Calculated properties

BaPtAs2O8 (space group C2/m), neutral V_{O} (site 3 of 3), 36-atom cell, from the pure elements by WC (remark: doubtful: it includes the strain energy of another functional's geometry) → formation energy 1.91 eV
Hf2ZrSnS8 (space group C2/m) by PET-MAD-S 1.6+D3(BJ) (machine-learned potential) → volume 22.7 Å³/atom
La2CrAl3 intermetallic (space group P63/mmc) by GGA-PBEsol → bulk modulus 69 GPa
YScN2 (yttrium scandium nitride) (space group R-3m), (10-10) slab, 6.7 Å film by r²SCAN → mean distance to the nearest neighbour 2.088 Å, distance between the film's outermost nuclei 5.670 Å, shortest distance between two atoms 1.928 Å
anti-ThCr2Si2-type Gd2BiO2, Ce_{Gd}, 10% Ce by GGA-PBEsol → density of states within about 0.4 eV of the Fermi level 0.629 states/eV per atom, net spin moment of the cell 62.89 μB, largest spin moment on one atom 6.752 μB
RbLi2F3 (rubidium lithium fluoride) (space group I4/mmm) by PET-MAD-S 1.6 (machine-learned potential) (remark: without LO-TO splitting) → highest zone-center phonon 465 cm-1
YbCuAs2 (ytterbium copper arsenide) (space group P4/nmm), (100) slab, 3.9 Å film by HSEsol → work function 4.83 eV
MnCuGa intermetallic (space group P-6m2), (11-20) slab, 10.2 Å film by AM05 (remark: doubtful: it includes the strain energy of another functional's geometry) → surface energy 1.90 J/m2